DFT results

r2SCAN predicts that tetragonal AgCo₄ (I4/m) (+3% biaxial strain in the (001) plane, other dimensions held) has a mean density of states in a window of roughly ±0.2 eV centred on E_F of 0.818 states/eV per atom, a spin polarisation of the electronic states near the Fermi level of -69.44 % and a largest on-site spin moment of 1.942 μB.

vdW-DF-C09 predicts that tetragonal HgPb₄Te₅ (I4/mmm) (+2% biaxial strain in the (001) plane) (remark: doubtful: the average over energy may be far from the value at the Fermi level itself, and can even change the other way) has a mean density of states in a window of roughly ±0.2 eV centred on E_F of 0.175 states/eV per atom.

SOGGA11 gives hexagonal Ag₂MgY (P6₃/mmc) a mean density of states in a window of roughly ±0.2 eV centred on E_F of 0.720 states/eV per atom.

TPSS predicts that cubic CGaV₃ (Pm-3m) (on the lattice of Ti3GaC) has a mean density of states in a window of roughly ±0.2 eV centred on E_F of 1.029 states/eV per atom, a spin polarisation of the electronic states near the Fermi level of 18.22 % and a largest on-site spin moment of 0.777 μB.